| Formula | Case | Functional | Remark | Favored charge state with the Fermi energy at the 4H-SiC VBM [e] | Equilibrium charge state at EF = EC in 4H-SiC [e] |
|---|---|---|---|---|---|
| C_i near SiO2/4H-SiC on the polar (0001) and (0001̄) faces (model 3) | 3.6 Å into the 4H-SiC from interface 2, the C face, (000-1), of 4H-SiC against SiO2, bonded to 1 C + 3 Si at charge +2, bonded to 1 C + 3 Si at charge -2 | HISS | one site in one model; shallow levels aren't counted; includes a wider rearrangement of the stack; its depth differs with its charge | 2 | -2 |